Computed values

formula; symmetry; theory; result
ordered AlSb0.5As0.5; I-42d, no. 122; r2SCAN+rVV10; "size of the Sb NMR quadrupolar coupling CQ 15.3 MHz; maximum antimony nuclear quadrupole resonance (NQR) frequency 4.59 MHz; Vzz at the As nucleus 1.06 ×10²¹ V/m²; EFG asymmetry parameter η at the As site 0.00; size of the As NMR quadrupolar coupling CQ 7.94 MHz; maximum arsenic nuclear quadrupole resonance (NQR) frequency 3.97 MHz"
FeHfSbO6; P42nm; r2SCAN+U; "mean Bader basin volume V_Bader of Fe 7.8 Å³; mean Bader basin volume V_Bader of Hf 9.9 Å³; mean Bader basin volume V_Bader of Sb 8.9 Å³; mean Bader basin volume V_Bader of O 13.0 Å³"